Simulation summary

- Rb2PbCuF6 (space group I4/m): r2SCAN shifted to the HSE06 gap direct-transition absorption onset at α = 1 × 10⁴ cm⁻¹ 3.86 eV, calculated optical absorption onset relative to E_g 0.07 eV, direct-transition absorption onset at α = 10 × 10⁴ cm⁻¹ 4.63 eV, absorption coefficient at 589 nm from direct transitions 0.00 per μm, ideal solar cell efficiency η (thickness L = 0.5 μm, direct absorption) 0.2 %
- Fe(SeO3)F (space group P2_1/c): r2SCAN+U shifted to the HSE06 gap direct-transition absorption onset at α = 1 × 10⁴ cm⁻¹ 3.76 eV, calculated optical absorption onset relative to E_g 0.01 eV, direct-transition absorption onset at α = 10 × 10⁴ cm⁻¹ 3.85 eV, absorption coefficient at 589 nm from direct transitions 0.00 per μm, ideal solar cell efficiency η (thickness L = 0.5 μm, direct absorption) 0.4 %
- NaBiF4 (sodium bismuth fluoride) (space group P4/mmm): r2SCAN shifted to the HSE06 gap with spin–orbit coupling direct-transition absorption onset at α = 1 × 10⁴ cm⁻¹ 5.92 eV, calculated optical absorption onset relative to E_g 1.41 eV, direct-transition absorption onset at α = 10 × 10⁴ cm⁻¹ 5.97 eV, absorption coefficient at 589 nm from direct transitions 0.00 per μm, ideal solar cell efficiency η (thickness L = 0.5 μm, direct absorption) 0.0 %
- Rb2K3F5 (space group C2/m): r2SCAN shifted to the HSE06 gap direct-transition absorption onset at α = 1 × 10⁴ cm⁻¹ 7.67 eV, calculated optical absorption onset relative to E_g 0.11 eV, direct-transition absorption onset at α = 10 × 10⁴ cm⁻¹ 8.59 eV, absorption coefficient at 589 nm from direct transitions 0.00 per μm, ideal solar cell efficiency η (thickness L = 0.5 μm, direct absorption) 0.0 %
- CaY2ZrO6 (space group R3): r2SCAN shifted to the HSE06 gap direct-transition absorption onset at α = 1 × 10⁴ cm⁻¹ 6.36 eV, calculated optical absorption onset relative to E_g 0.13 eV, direct-transition absorption onset at α = 10 × 10⁴ cm⁻¹ 6.40 eV, absorption coefficient at 589 nm from direct transitions 0.00 per μm, ideal solar cell efficiency η (thickness L = 0.5 μm, direct absorption) 0.0 %
- PbHgPaBr6 (space group P-31c): r2SCAN+rVV10 shifted to the HSE06 gap direct-transition absorption onset at α = 1 × 10⁴ cm⁻¹ 3.47 eV, calculated optical absorption onset relative to E_g 0.71 eV, direct-transition absorption onset at α = 10 × 10⁴ cm⁻¹ 3.93 eV, absorption coefficient at 589 nm from direct transitions 0.00 per μm, ideal solar cell efficiency η (thickness L = 0.5 μm, direct absorption) 1.5 %
- LiMgInO3 (space group Imm2): r2SCAN shifted to the HSE06 gap direct-transition absorption onset at α = 1 × 10⁴ cm⁻¹ 4.59 eV, calculated optical absorption onset relative to E_g 0.39 eV, direct-transition absorption onset at α = 10 × 10⁴ cm⁻¹ 5.14 eV, absorption coefficient at 589 nm from direct transitions 0.00 per μm, ideal solar cell efficiency η (thickness L = 0.5 μm, direct absorption) 0.0 %
- C9H12N2O5 (space group P2_1): r2SCAN+rVV10 shifted to the HSE06 gap direct-transition absorption onset at α = 1 × 10⁴ cm⁻¹ 4.08 eV, calculated optical absorption onset relative to E_g 0.14 eV, direct-transition absorption onset at α = 10 × 10⁴ cm⁻¹ 4.08 eV, absorption coefficient at 589 nm from direct transitions 0.00 per μm, ideal solar cell efficiency η (thickness L = 0.5 μm, direct absorption) 0.0 %